First-principles data

Formula	System	Method	Remark	Dopant formation energy with rutile TiO$_2$ as source and monoclinic HfO$_2$ as sink [eV per Ti]
isolated slab with 6 metal-atom layers built from bulk ferroelectric Pca21 Hf$_{0.5}$Zr$_{0.5}$O$_2$ in the (111) orientation	polar axis c, Hf and Zr in alternate planes, with 1 × (OH⁻ added on the positive face and H⁺ added on the negative face), doped with 1 Ti for Hf per 45 Å² cell, dopants in the outermost cation layer at the polarization's positive face	r²SCAN+rVV10	not checked against measurements	0.005